Relaxed structures from a DFT study of a Si vacancy near the interface of Si4O5N2 on Si(001)

They can include metastable forms and reference structures, such as a clean host or a free molecule. Learned potentials proposed many of the starting structures, and made any amorphous part.

A periodic cell (H6N22O54Si153, charge -1, net moment 1 μB), relaxed in HSE06:
235
Lattice="11.5491 0 0 0 11.5491 0 -0.5436 -0.5228 28.8671" pbc="T T T"
O 10.905 7.274 0.162
O 0.383 11.338 0.361
O 3.287 11.303 0.373
Si 9.297 3.82 0.593
O 5.14 6.026 0.646
Si 10.29 11.409 0.552
Si 2.187 3.56 0.688
Si 4.564 7.535 0.707
Si 4.928 11.238 0.668
Si 5.161 3.279 0.86
Si 9.47 7.436 1.013
Si 2.267 7.583 1.082
Si 1.834 11.342 1.178
Si 9.554 1.778 1.865
O 5.541 8.072 1.892
Si 9.549 9.561 2.005
Si 5.452 5.228 2.085
Si 1.793 5.515 2.08
Si 5.453 1.451 2.184
Si 9.376 5.506 2.247
Si 1.831 1.825 2.278
Si 5.52 9.659 2.346
Si 1.811 9.419 2.447
Si 7.566 1.705 3.312
Si 7.611 9.635 3.439
Si 11.345 1.849 3.465
Si 11.391 5.547 3.471
Si 7.388 5.584 3.452
Si 3.639 5.548 3.568
Si 11.326 9.443 3.573
Si 3.67 1.704 3.705
Si 3.682 9.558 3.814
Si 7.49 7.588 4.75
Si 7.486 3.636 4.783
Si 11.347 11.438 4.845
Si 7.574 -0.084 4.874
Si 11.359 3.696 4.91
Si 3.685 7.497 4.944
Si 11.34 7.481 4.865
Si 3.681 3.675 4.983
Si 3.612 11.429 5.15
Si 9.399 3.691 6.221
Si 5.64 7.534 6.241
Si 9.393 7.509 6.192
Si 1.718 3.675 6.301
Si 5.636 3.663 6.271
Si 1.711 7.511 6.253
Si 5.656 11.425 6.291
Si 9.467 11.431 6.261
Si 1.619 11.4 6.358
Si 9.452 1.788 7.634
Si 5.652 5.609 7.621
Si 9.399 5.615 7.61
Si 1.627 9.417 7.648
Si 5.596 9.464 7.602
Si 9.424 9.452 7.57
Si 1.702 1.778 7.685
Si 5.658 1.774 7.668
Si 1.706 5.616 7.657
Si 3.614 9.48 8.908
Si 3.688 1.748 8.954
Si 7.571 1.825 9.048
Si 11.344 1.774 9.044
Si 3.683 5.622 8.955
Si 7.53 5.619 9.041
Si 11.313 5.588 9.026
Si 7.52 9.496 8.958
Si 11.262 9.36 9.065
Si 3.658 -0.176 10.31
Si 7.531 -0.142 10.347
Si 3.734 3.67 10.291
Si 3.568 7.585 10.285
Si 7.465 7.598 10.335
Si -0.183 11.346 10.343
Si 11.35 3.681 10.42
Si 7.685 3.732 10.458
Si 11.169 7.431 10.523
Si 1.82 3.643 11.645
Si 5.66 3.723 11.647
Si 5.497 7.686 11.61
Si 1.761 -0.197 11.706
Si 9.462 -0.16 11.698
Si 5.572 -0.14 11.678
Si 1.673 7.503 11.713
Si 9.581 3.875 11.976
Si 9.154 7.429 11.97
Si 5.645 5.742 12.856
Si 5.605 1.79 13.016
Si 9.508 1.766 13.043
Si 1.783 5.536 13.007
Si 1.769 1.737 13.062
Si 1.775 9.436 13.094
Si 5.608 9.546 13.118
Si 9.404 9.506 13.104
Si 7.845 6.02 13.659
Si 11.228 5.253 14.028
Si 7.548 1.807 14.342
Si 3.769 5.683 14.286
Si 3.709 1.816 14.412
Si -0.182 9.351 14.409
Si -0.151 1.657 14.452
Si 3.701 9.465 14.515
Si 7.546 9.711 14.538
Si 7.571 4.054 15.021
Si -0.143 7.203 15.388
Si 7.593 7.573 15.467
Si 3.702 3.813 15.701
Si 3.744 -0.091 15.792
Si -0.18 3.603 15.784
Si 3.754 7.477 15.837
Si -0.172 11.26 15.809
Si 7.635 0.079 16.046
Si 5.775 4.504 16.586
Si 9.149 3.87 16.659
Si 9.508 7.067 16.711
Si 5.843 6.831 16.834
Si 1.692 6.851 16.847
Si 1.757 0.187 16.997
H 1.706 1.685 16.989
Si 1.778 4.364 17.02
Si 5.586 0.004 17.277
N 9.302 5.422 17.385
Si 9.692 -0.017 17.46
O 8.322 2.731 17.609
O 6.163 3.991 18.141
O 1.391 7.832 18.155
O 5.393 10.163 18.191
N 5.637 1.401 18.379
O 6.374 6.996 18.392
N 9.775 7.643 18.356
O 9.471 10.253 18.436
O 10.252 1.126 18.536
Si 6.941 2.612 18.481
O 2.03 3.724 18.529
Si 9.711 6.021 18.904
Si 1.867 -0.032 19.324
O 11.132 5.463 19.445
Si 9.4 8.944 19.372
O 3.428 8.7 19.497
Si 4.443 9.972 19.514
N 3.58 -0.071 19.592
Si 1.822 8.383 19.607
Si 4.553 1.362 19.753
Si 7.159 7.08 19.807
N 1.07 1.505 19.927
Si 10.898 1.327 20.024
O 7.453 2.315 19.988
Si 1.941 3.061 20.005
N 7.817 8.678 19.984
N 1.208 9.999 20.006
N 8.504 5.954 20.096
N 3.494 2.543 20.567
O 1.372 7.123 20.622
O 10.396 9.034 20.708
O 7.57 -0.296 20.783
Si 0.456 5.731 20.786
H 6.135 6.844 20.831
O 5.42 9.717 20.777
O 10.65 -0.001 20.903
O 10.194 2.499 20.904
O 1.334 4.322 20.944
Si 7.024 9.751 21.035
Si 7.08 1.213 21.145
Si -0.071 10.188 21.141
N 5.405 1.209 21.287
Si 9.026 5.678 21.7
Si 3.919 1.614 22.047
N 10.763 5.912 22.014
H 2.972 0.496 22.067
Si 9.275 2.689 22.245
O 8.669 4.179 22.189
O 8.002 1.691 22.38
O 8.079 6.695 22.542
O 7.304 9.267 22.573
O 0.567 10.345 22.643
Si 7.216 7.822 23.301
O 5.628 7.44 23.377
O 3.987 2.025 23.63
O 10.137 2.444 23.584
H 1.276 4.78 23.713
Si 10.951 6.18 23.709
O 10.788 7.759 24.087
Si 1.008 10.88 24.136
H 7.061 4.39 24.346
N 0.839 5.463 24.314
O 2.502 -0.046 24.355
O 9.632 5.556 24.44
O 3.227 8.08 24.36
O 0.029 0.531 24.586
Si 4.71 7.51 24.708
Si 3.589 1.04 24.904
Si 10.479 1.652 24.945
N 7.814 7.759 24.911
N 0.883 9.484 25.124
N 7.109 4.954 25.181
Si 8.376 6.101 25.308
O 4.896 0.249 25.444
O 4.614 6.025 25.388
Si 10.909 8.756 25.364
O 9.783 9.902 25.491
O 9.215 0.905 25.631
Si 2.191 8.489 25.558
N 5.367 8.614 25.853
O 11.019 2.747 25.995
Si 1.331 5.537 25.968
Si 7.049 8.832 26.046
O 3.047 1.967 26.116
N 7.262 10.555 26.061
Si 5.739 5.142 26.189
O 1.8 7.063 26.223
Si 8.894 11.01 26.291
O 2.464 4.464 26.399
Si 5.906 -0.092 26.685
O 10.903 7.902 26.73
O 2.949 9.352 26.682
N 5.093 3.679 26.827
N 8.869 6.171 26.931
Si 3.397 3.289 27.025
N -0.014 5.235 27.007
Si 4.442 9.086 27.211
O 6.446 1.293 27.33
Si -0.413 3.596 27.36
O 6.302 6.024 27.44
Si 10.456 6.503 27.427
O 7.454 8.375 27.555
N 5.077 10.528 27.917
O 9.217 11.013 27.883
Si 6.053 2.745 27.969
Si 7.634 6.794 27.951
O 0.691 2.841 28.251
O 9.849 3.567 28.304
O 4.366 7.884 28.27
O 7.407 3.412 28.537
H 1.203 7.291 28.591
N 3.17 2.985 28.74

A periodic cell (H6N22O54Si153, charge -2), relaxed in HSE06:
235
Lattice="11.5491 0 0 0 11.5491 0 -0.5436 -0.5228 28.8671" pbc="T T T"
O 10.89 7.28 0.161
O 3.269 11.314 0.365
O 0.365 11.351 0.353
Si 9.283 3.827 0.595
O 5.128 6.037 0.646
Si 10.272 11.418 0.553
Si 2.174 3.567 0.689
Si 4.546 7.543 0.708
Si 4.91 11.246 0.668
Si 5.15 3.289 0.862
Si 9.455 7.444 1.014
Si 2.248 7.588 1.075
Si 1.817 11.351 1.173
Si 9.538 1.787 1.866
O 5.514 8.085 1.896
Si 9.528 9.571 2.004
Si 5.436 5.238 2.088
Si 1.775 5.522 2.078
Si 5.438 1.46 2.182
Si 9.359 5.513 2.247
Si 1.814 1.834 2.275
Si 1.787 9.425 2.436
Si 5.494 9.672 2.353
Si 7.549 1.717 3.313
Si 7.589 9.647 3.441
Si 11.33 1.859 3.466
Si 7.371 5.595 3.454
Si 11.374 5.555 3.472
Si 3.619 5.559 3.568
Si 11.307 9.451 3.571
Si 3.653 1.719 3.7
Si 3.646 9.571 3.813
Si 7.468 3.647 4.786
Si 7.47 7.6 4.753
Si 11.331 11.446 4.841
Si 7.555 -0.071 4.876
Si 11.342 3.705 4.914
Si 3.658 7.51 4.944
Si 11.32 7.491 4.867
Si 3.659 3.687 4.984
Si 3.578 11.448 5.142
Si 9.381 3.704 6.224
Si 5.613 7.546 6.239
Si 9.373 7.521 6.196
Si 9.454 -0.105 6.258
Si 1.699 3.69 6.308
Si 5.614 3.676 6.271
Si 1.688 7.525 6.26
Si 5.621 11.426 6.275
Si 1.594 11.432 6.367
Si 5.603 1.77 7.645
Si 9.43 1.799 7.634
Si 5.627 5.624 7.62
Si 9.375 5.627 7.616
Si 1.632 9.444 7.642
Si 5.586 9.476 7.601
Si 9.419 9.469 7.569
Si 1.647 1.808 7.713
Si 1.682 5.629 7.668
Si 3.614 9.479 8.92
Si 3.645 1.754 8.959
Si 7.517 1.78 8.997
Si 3.661 5.629 8.964
Si 7.501 5.623 9.041
Si 11.287 5.63 9.037
Si 11.276 9.413 9.045
Si 7.513 9.485 8.954
Si 11.287 1.852 9.098
Si 3.647 -0.173 10.315
Si 7.518 -0.154 10.343
Si 11.351 -0.158 10.345
Si 3.642 3.672 10.299
Si 3.604 7.585 10.31
Si 7.515 7.601 10.348
Si 7.555 3.671 10.375
Si 11.217 3.778 10.51
Si 11.207 7.505 10.491
Si 5.578 3.69 11.627
Si 5.551 7.641 11.63
Si 1.748 -0.175 11.708
Si 5.565 -0.162 11.683
Si 9.451 -0.128 11.706
Si 1.736 3.69 11.677
Si 1.698 7.521 11.715
Si 9.261 7.456 11.94
Si 9.295 3.902 11.981
Si 5.781 5.678 12.86
Si 5.587 1.766 13.019
Si 1.744 1.76 13.061
Si 9.444 1.792 13.06
Si 1.813 5.577 13.051
Si 1.788 9.456 13.095
Si 5.632 9.516 13.116
Si 9.434 9.523 13.084
Si 8.12 5.704 13.421
Si 11.249 5.372 14.06
Si 3.858 5.677 14.258
Si -0.176 1.717 14.441
Si 7.509 1.739 14.392
Si 3.689 1.816 14.413
Si -0.165 9.384 14.416
Si 3.723 9.459 14.508
Si 7.576 9.608 14.529
Si 7.523 3.981 15.04
Si 7.689 7.396 15.289
Si -0.07 7.261 15.444
Si 3.693 3.82 15.694
Si -0.172 -0.238 15.791
Si 3.747 -0.097 15.79
Si -0.176 3.663 15.776
Si 3.819 7.465 15.821
Si 7.631 -0.013 16.052
Si 5.764 4.467 16.599
Si 9.141 3.855 16.65
Si 5.931 6.796 16.746
Si 9.535 7.054 16.685
Si 1.754 6.865 16.859
Si 1.761 0.199 16.993
H 1.744 1.697 17.013
Si 1.779 4.376 17.021
Si 5.589 -0.022 17.283
N 9.32 5.41 17.375
Si 9.698 -0.019 17.454
O 8.34 2.731 17.65
O 6.147 3.974 18.17
O 1.453 7.823 18.189
O 5.379 10.145 18.208
O 6.478 7.011 18.302
N 9.771 7.636 18.347
N 5.654 1.377 18.392
O 9.514 10.251 18.441
O 10.253 1.122 18.541
Si 6.947 2.606 18.493
O 2.051 3.739 18.54
Si 9.719 6.015 18.888
Si 1.868 -0.033 19.32
O 11.14 5.468 19.45
Si 9.417 8.938 19.362
Si 4.447 9.971 19.54
N 3.58 -0.074 19.608
Si 1.841 8.38 19.64
O 3.447 8.691 19.573
Si 4.56 1.355 19.755
Si 7.183 7.086 19.752
N 1.073 1.508 19.931
Si 10.901 1.326 20.023
O 7.446 2.319 20.011
Si 1.947 3.065 20.004
N 7.831 8.684 19.98
N 1.217 9.999 20.017
N 8.512 5.952 20.085
N 3.499 2.539 20.572
H 6.127 6.847 20.746
O 1.372 7.125 20.657
O 10.403 9.028 20.711
O 7.587 -0.292 20.797
Si 0.457 5.73 20.791
O 5.438 9.732 20.798
O 10.657 0.001 20.911
O 10.193 2.495 20.91
O 1.335 4.321 20.956
Si 7.042 9.751 21.034
Si -0.069 10.186 21.139
Si 7.078 1.211 21.157
N 5.404 1.198 21.3
Si 9.019 5.676 21.686
Si 3.915 1.61 22.046
N 10.755 5.909 22.017
H 2.966 0.494 22.075
Si 9.27 2.689 22.243
O 8.664 4.179 22.187
O 7.998 1.691 22.396
O 8.065 6.682 22.538
O 7.32 9.263 22.575
O 0.562 10.34 22.649
Si 7.213 7.819 23.293
O 5.621 7.448 23.372
O 3.976 2.027 23.632
O 10.132 2.452 23.587
H 1.284 4.805 23.703
Si 10.94 6.179 23.707
O 10.775 7.759 24.088
Si 0.998 10.88 24.136
H 7.055 4.391 24.344
N 0.828 5.465 24.316
O 2.49 -0.045 24.364
O 9.625 5.555 24.447
O 3.217 8.081 24.358
O 0.017 0.53 24.588
Si 4.702 7.515 24.702
Si 3.578 1.044 24.904
Si 10.469 1.654 24.943
N 7.804 7.756 24.909
N 0.872 9.485 25.128
N 7.1 4.953 25.181
Si 8.366 6.101 25.308
O 4.884 0.252 25.445
O 4.607 6.028 25.381
Si 10.898 8.757 25.363
O 9.771 9.902 25.493
O 9.204 0.906 25.628
Si 2.181 8.49 25.558
N 5.357 8.617 25.851
O 11.008 2.745 25.998
Si 1.319 5.539 25.968
Si 7.039 8.834 26.04
O 3.037 1.971 26.118
N 7.25 10.557 26.058
Si 5.73 5.144 26.185
O 1.792 7.064 26.224
Si 8.882 11.013 26.289
O 2.455 4.468 26.398
Si 5.894 -0.089 26.686
O 10.892 7.902 26.73
O 2.94 9.353 26.68
N 5.082 3.683 26.825
N 8.856 6.172 26.932
Si 3.386 3.294 27.026
N -0.027 5.238 27.005
Si 4.433 9.089 27.21
O 6.433 1.296 27.33
Si -0.425 3.598 27.361
O 6.29 6.028 27.435
Si 10.443 6.505 27.428
O 7.444 8.378 27.55
N 5.065 10.531 27.917
O 9.199 11.02 27.882
Si 6.04 2.75 27.97
Si 7.622 6.798 27.951
O 0.683 2.846 28.247
O 9.838 3.572 28.305
O 4.356 7.887 28.268
O 7.397 3.418 28.53
H 1.189 7.29 28.581
N 3.158 2.994 28.74

A periodic cell (H6N22O54Si153, charge -3, net moment 1 μB), relaxed in HSE06:
235
Lattice="11.5491 0 0 0 11.5491 0 -0.5436 -0.5228 28.8671" pbc="T T T"
O 10.885 7.283 0.161
O 0.378 11.338 0.321
O 3.266 11.309 0.347
Si 9.277 3.82 0.595
O 5.131 6.035 0.644
Si 10.287 11.419 0.555
Si 2.181 3.569 0.695
Si 4.544 7.54 0.707
Si 4.905 11.248 0.673
Si 5.147 3.289 0.868
Si 9.452 7.445 1.025
Si 2.248 7.584 1.08
Si 1.817 11.349 1.163
Si 9.536 1.781 1.857
O 5.521 8.093 1.879
Si 9.528 9.578 2.005
Si 5.438 5.232 2.088
Si 1.77 5.517 2.077
Si 5.44 1.457 2.176
Si 9.356 5.506 2.245
Si 1.81 1.833 2.264
Si 1.789 9.427 2.437
Si 5.5 9.675 2.351
Si 7.548 1.72 3.293
Si 7.592 9.646 3.441
Si 11.328 1.853 3.454
Si 7.369 5.598 3.452
Si 11.37 5.558 3.467
Si 3.618 5.559 3.562
Si 11.307 9.451 3.573
Si 3.652 1.719 3.687
Si 3.651 9.569 3.812
Si 7.46 3.646 4.783
Si 7.473 7.599 4.762
Si 11.332 11.447 4.846
Si 7.558 -0.066 4.871
Si 11.338 3.703 4.906
Si 3.654 7.509 4.949
Si 11.315 7.489 4.875
Si 3.655 3.686 4.977
Si 3.583 11.449 5.138
Si 9.377 3.703 6.219
Si 5.612 7.548 6.242
Si 9.372 7.521 6.206
Si 9.452 -0.11 6.259
Si 1.695 3.691 6.304
Si 5.608 3.682 6.27
Si 1.685 7.528 6.265
Si 5.624 11.426 6.273
Si 1.599 11.428 6.367
Si 5.599 1.772 7.64
Si 9.43 1.798 7.629
Si 5.617 5.625 7.619
Si 9.378 5.623 7.614
Si 1.633 9.443 7.646
Si 5.583 9.478 7.6
Si 9.416 9.469 7.57
Si 1.649 1.808 7.708
Si 1.678 5.627 7.665
Si 3.614 9.477 8.926
Si 3.644 1.754 8.958
Si 7.514 1.777 8.99
Si 3.655 5.632 8.967
Si 7.498 5.623 9.033
Si 11.286 5.628 9.037
Si 11.274 9.414 9.048
Si 7.51 9.487 8.954
Si 11.288 1.849 9.094
Si 3.646 -0.172 10.318
Si 7.515 -0.153 10.345
Si 11.349 -0.158 10.348
Si 3.639 3.672 10.3
Si 3.601 7.583 10.318
Si 7.511 7.601 10.345
Si 7.544 3.669 10.366
Si 11.22 3.775 10.508
Si 11.207 7.503 10.492
Si 5.574 3.691 11.629
Si 5.55 7.637 11.633
Si 1.747 -0.174 11.709
Si 5.563 -0.161 11.685
Si 9.448 -0.128 11.707
Si 1.735 3.688 11.68
Si 1.694 7.521 11.719
Si 9.257 7.456 11.935
Si 9.286 3.889 11.964
Si 5.794 5.676 12.864
Si 5.587 1.766 13.021
Si 1.744 1.759 13.063
Si 9.44 1.79 13.063
Si 1.813 5.577 13.053
Si 1.786 9.457 13.095
Si 5.633 9.515 13.116
Si 9.431 9.521 13.085
Si 8.142 5.696 13.412
Si 11.251 5.379 14.072
Si 3.864 5.676 14.259
Si -0.177 1.721 14.443
Si 7.507 1.742 14.397
Si 3.69 1.816 14.416
Si -0.166 9.386 14.418
Si 3.722 9.458 14.508
Si 7.575 9.604 14.533
Si 7.528 3.983 15.042
Si 7.691 7.393 15.29
Si -0.067 7.267 15.454
Si 3.696 3.821 15.696
Si -0.174 -0.236 15.792
Si 3.748 -0.098 15.792
Si -0.175 3.665 15.781
Si 3.821 7.465 15.821
Si 7.631 -0.014 16.053
Si 5.767 4.469 16.599
Si 9.143 3.857 16.654
Si 5.935 6.798 16.746
Si 9.536 7.057 16.686
Si 1.758 6.867 16.861
Si 1.76 0.2 16.994
H 1.744 1.698 17.024
Si 1.782 4.378 17.022
Si 5.59 -0.023 17.283
N 9.321 5.413 17.38
Si 9.697 -0.018 17.454
O 8.343 2.735 17.66
O 6.147 3.976 18.174
O 1.459 7.823 18.196
O 5.381 10.146 18.215
O 6.478 7.01 18.307
N 5.655 1.377 18.395
N 9.773 7.638 18.353
O 9.517 10.254 18.448
O 10.254 1.123 18.545
Si 6.948 2.608 18.495
O 2.054 3.743 18.545
Si 9.721 6.016 18.891
Si 1.869 -0.032 19.32
Si 9.418 8.94 19.365
O 11.142 5.47 19.454
Si 4.449 9.973 19.545
N 3.58 -0.073 19.611
Si 1.843 8.38 19.646
O 3.449 8.693 19.584
Si 4.562 1.355 19.756
Si 7.185 7.087 19.754
N 1.074 1.51 19.935
Si 10.902 1.327 20.024
O 7.444 2.321 20.015
Si 1.948 3.066 20.006
N 7.832 8.685 19.983
N 1.218 10 20.02
N 8.514 5.952 20.088
N 3.5 2.54 20.575
O 1.373 7.126 20.664
O 10.403 9.03 20.716
O 7.589 -0.292 20.799
Si 0.457 5.73 20.796
H 6.13 6.848 20.75
O 5.439 9.735 20.804
O 10.658 0.003 20.913
O 10.193 2.496 20.912
O 1.336 4.321 20.96
Si 7.044 9.752 21.038
Si -0.068 10.188 21.142
Si 7.079 1.212 21.158
N 5.404 1.197 21.302
Si 9.019 5.677 21.69
Si 3.915 1.607 22.047
N 10.754 5.908 22.019
H 2.965 0.493 22.074
Si 9.271 2.69 22.247
O 8.664 4.179 22.189
O 7.999 1.692 22.398
O 8.064 6.684 22.537
O 7.324 9.264 22.578
O 0.562 10.344 22.651
Si 7.213 7.819 23.297
O 5.62 7.452 23.369
O 3.978 2.025 23.63
O 10.135 2.45 23.587
H 1.257 4.778 23.715
Si 10.938 6.182 23.71
O 10.776 7.762 24.085
Si 0.998 10.882 24.14
H 7.06 4.388 24.343
N 0.827 5.468 24.315
O 2.491 -0.044 24.358
O 9.622 5.558 24.444
O 3.217 8.082 24.354
O 0.019 0.534 24.59
Si 4.702 7.515 24.703
Si 3.58 1.044 24.905
Si 10.47 1.655 24.949
N 7.804 7.757 24.909
N 0.871 9.485 25.125
N 7.099 4.955 25.176
Si 8.364 6.102 25.312
O 4.885 0.248 25.441
O 4.608 6.026 25.374
Si 10.896 8.758 25.363
O 9.771 9.905 25.486
O 9.204 0.905 25.625
Si 2.182 8.491 25.556
N 5.356 8.617 25.848
O 11.007 2.751 25.997
Si 1.318 5.539 25.97
Si 7.037 8.833 26.042
O 3.034 1.973 26.11
N 7.25 10.556 26.055
Si 5.729 5.142 26.185
O 1.79 7.065 26.218
Si 8.882 11.012 26.293
O 2.456 4.468 26.386
Si 5.893 -0.091 26.688
O 10.89 7.901 26.726
O 2.941 9.358 26.67
N 5.081 3.681 26.817
N 8.856 6.173 26.932
Si 3.386 3.294 27.026
N -0.028 5.24 27.005
Si 4.431 9.088 27.212
O 6.432 1.297 27.319
Si -0.422 3.598 27.369
O 6.292 6.033 27.427
Si 10.442 6.505 27.432
O 7.444 8.377 27.549
N 5.065 10.528 27.914
O 9.203 11.015 27.879
Si 6.039 2.748 27.973
Si 7.623 6.797 27.958
O 0.699 2.853 28.237
O 9.84 3.568 28.305
O 4.345 7.876 28.255
O 7.406 3.419 28.5
H 1.188 7.296 28.587
N 3.163 2.995 28.731
